First-principles data

- palladium silicide (space group P31m, No. 157): HSEsol DOS within ~0.4 eV of E$_F$ 0.171 states/eV per atom
- SrIr2In2 (space group P4/nmm), (100) surface, 9.0 Å film: HSEsol (remark: doubtful: it includes the strain energy of another functional's geometry) surface formation energy 1.1 J m-2
- In$_5$GaN$_4$As$_2$ (space group P1, No. 1), substitutional P on the As site (next to 1 Ga and 3 In), substitution level 1/4: GGA-PBEsol DOS within ~0.4 eV of E$_F$ 0.071 states/eV per atom
- bismuth selenobromide (space group P6$_3$mc, No. 186), 2D sheet, 3-layer: r²SCAN-L (remark: doubtful) IP 6.6 eV